Calculated properties

According to DFT (r2SCAN), LiNdTiO4 (space group P4/nmm) (at 600 K) has a lattice thermal conductivity κ_L in the a direction of 3.7 W m-1 K-1, a κ_L along b of 3.7 W m-1 K-1 and a κ_lat (c axis) of 2.6 W m-1 K-1.